formula, symmetry, case, theory, E_vac − E_VBM [eV]
(010)-oriented TlHgCl3 surface, "Pnma, no. 62", 4.3 Å slab, HSE06, 7.7